Computed values

Mg8Hg16Cd7GeS32 (I-42m), (103) surface
functional: DFT-r2SCAN
specific surface energy: 0.44 J/m2

Ag2BeSnTe4(114) (I-4, no. 82)
functional: DFT-r2SCAN
remark: perhaps lowered by a distortion
specific surface energy: 0.36 J/m2

wurtzite ZnTe (P63mc), (21-30) surface
functional: DFT-r2SCAN
specific surface energy: 0.28 J/m2
experimental value: ZnTe (F-43m): surface energy 0.56 J/m² ((110) face, fracture energy, fracture experiments)

MgPd6Al8(12-32) (R-3, no. 148)
functional: DFT-r2SCAN
specific surface energy: 1.48 J/m2

Ni2VTe3(10-1) (P21/m, no. 11)
functional: DFT-r2SCAN
specific surface energy: 0.06 J/m2

HgZn16Be15Te32(111) (I-4m2, no. 119)
functional: DFT-r2SCAN
specific surface energy: 0.34 J/m2

Pd4Au3Ga(100) (I4/mmm, no. 139)
functional: DFT-r2SCAN
specific surface energy: 1.31 J/m2

Li3CuO3(101) (P42/mnm, no. 136)
functional: r2SCAN+rVV10
specific surface energy: 0.85 J/m2